Simulation summary

Q: What does r2SCAN give for ordered PdGe0.5Si0.5 (Cm)?
A: The electronic density of states near the Fermi level (within about 0.4 eV) is 0.246 states/eV per atom.

Task: estimate the PBE result for a fluorine atom occupying an oxygen lattice site (site 3 of 4) in Re2MoO9 (Cmmm) (5.56% F-doped) (remark: doubtful).
Answer: electronic density of states near the Fermi level (within about 0.4 eV) 0.358 states/eV per atom

Q: What does r2SCAN give for PdNi3Si4 (Pm)?
A: The electronic density of states near the Fermi level (within about 0.4 eV) is 0.265 states/eV per atom.

Task: estimate the PBE result for hexagonal PtPb(11-20) (thickness t = 4.3 Å).
Answer: electronic density of states near the Fermi level (within about 0.4 eV) 0.412 states/eV per atom

Task: estimate the LDA result for a neutral titanium vacancy in TiVO4 (Pc) (36-atom host supercell).
Answer: electronic density of states near the Fermi level (within about 0.4 eV) 0.222 states/eV per atom, DOS spin polarization near EF 52.01 %, net μ_spin per cell 1.965 μB and largest atomic spin magnetic moment 0.729 μB

Task: estimate the PBE+D3(BJ) result for a bromine atom occupying a selenium lattice site (site 2 of 3) in Nb2W2S5Se3 (P3m1) (1 in every 9 substituted) (remark: doubtful).
Answer: electronic density of states near the Fermi level (within about 0.4 eV) 0.333 states/eV per atom

Task: estimate the PBE result for a tungsten atom occupying a molybdenum lattice site in HfMoN2 (P-6m2) (1 in every 9 substituted).
Answer: electronic density of states near the Fermi level (within about 0.4 eV) 0.510 states/eV per atom

Task: estimate the PBEsol result for a neutral chromium vacancy in C15 NbCr2 (Fd-3m) (24-atom host supercell) (remark: doubtful: the average over energy may be far from the value at the Fermi level itself, and can even change the other way).
Answer: electronic density of states near the Fermi level (within about 0.4 eV) 1.023 states/eV per atom

Q: What does PW91 give for a germanium atom occupying a silicon lattice site in ZrCuSiAs (P4/nmm) (+2% biaxial strain in the (001) plane (indexed on the ordered cell), 25% Ge doping)?
A: The electronic density of states near the Fermi level (within about 0.4 eV) is 0.212 states/eV per atom.

Q: What does PBEsol give for Cr substituting for Re in MgTaReZn (F-43m) (1 in 8)?
A: The electronic density of states near the Fermi level (within about 0.4 eV) is 0.624 states/eV per atom.

Task: estimate the PBEsol result for MoWO5 (Pm).
Answer: electronic density of states near the Fermi level (within about 0.4 eV) 0.333 states/eV per atom

Q: What does PBE+D3(BJ) give for neutral antisite tellurium on the molybdenum sublattice in TiMoS3Te (P3m1) (24-atom host supercell)?
A: The electronic density of states near the Fermi level (within about 0.4 eV) is 0.487 states/eV per atom, the DOS spin polarization near EF is 9.13 %, the net μ_spin per cell is 0.619 μB and the largest atomic spin magnetic moment is 0.125 μB.

Q: What does PBEsol give for neutral antisite zirconium on the molybdenum sublattice in ZrMo2 (I4_1/amd) (24-atom supercell at -0.8% (001) epitaxial strain)?
A: The electronic density of states near the Fermi level (within about 0.4 eV) is 0.689 states/eV per atom.

Task: estimate the PBEsol result for an arsenic atom occupying a germanium lattice site in WMoGeSi3 (Cm) (25% As-doped).
Answer: electronic density of states near the Fermi level (within about 0.4 eV) 0.183 states/eV per atom

Task: estimate the r2SCAN result for TaSiC2 (P3m1).
Answer: electronic density of states near the Fermi level (within about 0.4 eV) 0.215 states/eV per atom

Task: estimate the PBE result for C49 titanium disilicide (Cmcm) (+1.5% biaxial strain in the (010) plane).
Answer: electronic density of states near the Fermi level (within about 0.4 eV) 0.307 states/eV per atom

Q: What does PBEsol give for CaF2-type cobalt disilicide?
A: The electronic density of states near the Fermi level (within about 0.4 eV) is 0.364 states/eV per atom.

Q: What does PBEsol give for a gold atom occupying a ruthenium lattice site in RuIrSi4 (P4/mmm) (1 in every 4 substituted)?
A: The electronic density of states near the Fermi level (within about 0.4 eV) is 0.425 states/eV per atom.

Task: estimate the r2SCAN result for an antimony atom occupying a tantalum lattice site in TaWN2 (Pmm2) (1 in every 8 substituted).
Answer: electronic density of states near the Fermi level (within about 0.4 eV) 0.310 states/eV per atom

Q: What does optB88-vdW give for Pb substituting for Ti (site 2 of 2) in HfTi2TaSi8 (Pm) (1 in 4)?
A: The electronic density of states near the Fermi level (within about 0.4 eV) is 0.342 states/eV per atom.

Q: What does LDA (VWN) give for fcc copper?
A: The electronic density of states near the Fermi level (within about 0.4 eV) is 0.287 states/eV per atom.

Task: estimate the PBE result for a bismuth atom occupying a strontium lattice site in Sr2TiTaO6 (P4/mmm) (25% Bi-doped).
Answer: electronic density of states near the Fermi level (within about 0.4 eV) 0.366 states/eV per atom

Task: estimate the r2SCAN result for LiRuZn2 (Fm-3m).
Answer: electronic density of states near the Fermi level (within about 0.4 eV) 0.469 states/eV per atom

Task: estimate the LDA result for CoNiSi4 (R-3m).
Answer: electronic density of states near the Fermi level (within about 0.4 eV) 0.196 states/eV per atom

Q: What does r2SCAN give for a cobalt atom occupying a copper lattice site in NiCuZn2 (Pmmm) (25% Co doping, -2.4% biaxial strain in the (010) plane ({001} in the parent tetragonal cell)) (remark: doubtful: the average over energy may be far from the value at the Fermi level itself, and can even change the other way)?
A: The electronic density of states near the Fermi level (within about 0.4 eV) is 0.383 states/eV per atom.

Q: What does PBE+D3(BJ) give for a neutral oxygen interstitial in TiMoS2Se2 (P-6m2) (24-atom host supercell) (remark: doubtful: the average over energy may be far from the value at the Fermi level itself, and can even change the other way)?
A: The electronic density of states near the Fermi level (within about 0.4 eV) is 0.262 states/eV per atom.

Task: estimate the PBE result for a tin atom occupying a silicon lattice site in NaAlSi (Cmme) (biaxial ε∥ = -1% on (110), doping level 1/8).
Answer: electronic density of states near the Fermi level (within about 0.4 eV) 0.159 states/eV per atom

Q: What does MS2 give for an antimony atom occupying a sulfur lattice site (3-fold site) in Ge3C2S2 (P3) (1 in every 8 substituted)?
A: The electronic density of states near the Fermi level (within about 0.4 eV) is 0.104 states/eV per atom.

Task: estimate the r2SCAN result for TiGeSi (Fdd2).
Answer: electronic density of states near the Fermi level (within about 0.4 eV) 0.340 states/eV per atom

Q: What does r2SCAN give for Ta substituting for Hf in C15 HfZn2 (Fd-3m) (12.5% Ta) (remark: doubtful)?
A: The electronic density of states near the Fermi level (within about 0.4 eV) is 0.823 states/eV per atom.

Task: estimate the PBEsol result for neutral antisite gallium on the silicon sublattice in Li2Ga2SiGe (P-4m2) (24-atom host supercell).
Answer: electronic density of states near the Fermi level (within about 0.4 eV) 0.107 states/eV per atom

Q: What does PBEsol give for NbTi3Si4 (Pmmm)?
A: The electronic density of states near the Fermi level (within about 0.4 eV) is 0.614 states/eV per atom.